First-principles data

At the PBEsol level, a neutral N vacancy (site 1 of 8) in In2Ga3Al3N8 (Cm) (32-atom cell, from the pure elements) shows an E$_{form}$ of 3.68 eV.
According to rVV10, the $\mathrm{V_{O}}^{0}$ defect in Cl1 H1 O1 Th1 (R-3m) (vs. pure elements, 32 atoms/cell) has an E$_{form}$ of 6.29 eV.
According to r²SCAN, the $\mathrm{V_{Ca}}^{0}$ defect in Ag1 Ca2 Ge4 Pt3 (P-4m2) (vs. pure elements, 30 atoms/cell) has an E$_{form}$ of 3.57 eV.
According to LDA, the $\mathrm{V_{W}}^{0}$ defect (site 3 of 3) in Nb1 S5 Se3 W3 (P3m1) (vs. pure elements, 36 atoms/cell) (remark: doubtful: it includes the strain energy of another functional's geometry) has an E$_{form}$ of 5.50 eV.
At the r²SCAN level, the $\mathrm{In_{Al}}^{0}$ defect (next to 1 As and 3 P) in Al1 As1 In1 P1 (Cm) (vs. pure elements, 36 atoms/cell) shows an E$_{form}$ of 0.60 eV.
According to PBEsol, the $\mathrm{Se_{Te}}^{0}$ defect (site 2 of 4) in Ga1 In6 Se3 Te4 (Cm) (vs. pure elements, 42 atoms/cell) has an E$_{form}$ of -0.27 eV.
At the PBEsol level, the $\mathrm{N_{i}}^{0}$ defect in C1 Hf3 N4 Zr2 (C2/m) (vs. pure elements, 30 atoms/cell) shows an E$_{form}$ of 2.81 eV.
According to PBEsol, the $\mathrm{Ni_{Te}}^{0}$ defect in Cu1 Ni2 O6 Te1 (R3) (vs. pure elements, 40 atoms/cell) has an E$_{form}$ of 0.98 eV.
According to MS1, the $\mathrm{V_{Au}}^{0}$ defect (4-fold site) in Au6 Ga4 Sr1 (P-6m2) (vs. pure elements, 33 atoms/cell) (remark: doubtful: it includes the strain energy of another functional's geometry) has an E$_{form}$ of 1.22 eV.
According to MACE-MPA-0 (machine-learned potential), the $\mathrm{V_{U}}^{0}$ defect in Ni4 U1 Zn1 (F-43m) (vs. pure elements, 24 atoms/cell) has an E$_{form}$ of 2.43 eV.
According to HSE06, the $\mathrm{V_{S}}^{0}$ defect (site 3 of 4) in Nb1 Pt2 S8 Sn1 (C2/m) (vs. pure elements, 24 atoms/cell) (remark: doubtful: it includes the strain energy of another functional's geometry) has an E$_{form}$ of 2.17 eV.
At the r²SCAN level, the $\mathrm{V_{Zn}}^{0}$ defect (next to 4 Pd and 4 Zn) in Pd1 Ti1 Zn2 (F-43m) (vs. pure elements, 32 atoms/cell) shows an E$_{form}$ of 2.15 eV.
According to r²SCAN+SOC, the $\mathrm{H_{i}}^{0}$ defect in Al2 Au1 Mg8 (Immm) (vs. pure elements, 44 atoms/cell) (remark: doubtful: it includes the strain energy of another functional's geometry) has an E$_{form}$ of 0.06 eV.
According to HSE06, the $\mathrm{V_{Al}}^{0}$ defect (next to 4 Al, 9 Co and 1 Cu) in Al2 Co3 Cu1 (P4mm) (vs. pure elements, 24 atoms/cell) (remark: doubtful: it includes the strain energy of another functional's geometry) has an E$_{form}$ of 0.84 eV.
At the r²SCAN level, the $\mathrm{Xe_{i}}^{0}$ defect in Ca1 Cs1 N3 O6 (R3) (vs. pure elements, 44 atoms/cell) shows an E$_{form}$ of 2.68 eV.
According to HSE06+D3(BJ), the $\mathrm{W_{i}}^{0}$ defect in S7 Se1 Ta1 W3 (Cm) (vs. pure elements, 24 atoms/cell) (remark: doubtful: it includes the strain energy of another functional's geometry) has an E$_{form}$ of 1.11 eV.
According to r²SCAN, the $\mathrm{V_{N}}^{0}$ defect (site 6 of 6) in N6 Nb1 Ti3 Zr2 (Pmm2) (vs. pure elements, 48 atoms/cell) has an E$_{form}$ of 2.58 eV.
According to r²SCAN, the $\mathrm{V_{Na}}^{0}$ defect (site 1 of 5) in Na4 Ni1 O6 Te1 (P-1) (vs. pure elements, 48 atoms/cell) has an E$_{form}$ of 3.20 eV.
According to PBEsol, a neutral Ti vacancy in Ti2NbAl9 (Immm) (36-atom cell, from the pure elements) has an E$_{form}$ of 2.53 eV.
At the MACE-MPA-0 (machine-learned potential) level, the $\mathrm{V_{N}}^{0}$ defect (next to 4 Hf and 2 Mg) in Hf3 Mg1 N4 (Pm-3m) (vs. pure elements, 32 atoms/cell) shows an E$_{form}$ of 3.84 eV.
According to HSE06, the $\mathrm{V_{Ta}}^{0}$ defect in Ir5 Ta1 (Cmmm) (36-atom supercell, Ta-rich conditions) (remark: doubtful: it includes the strain energy of another functional's geometry) has an E$_{form}$ of 5.97 eV.
At the optB88-vdW level, the $\mathrm{Ni_{Al}}^{0}$ defect in Al4 Cu2 Ni1 (I4/mmm) (vs. pure elements, 28 atoms/cell) (remark: doubtful: it includes the strain energy of another functional's geometry) shows an E$_{form}$ of -0.01 eV.
According to HSE06, a neutral Mo vacancy in W7Mo (R-3m) (32-atom cell, Mo-rich) (remark: doubtful: it includes the strain energy of another functional's geometry) has an E$_{form}$ of 4.08 eV.
At the MACE-MPA-0 (machine-learned potential) level, the $\mathrm{V_{Ba}}^{0}$ defect in double perovskite Ba$_2$LuIrO$_6$ (vs. pure elements, 30 atoms/cell) shows an E$_{form}$ of 6.32 eV.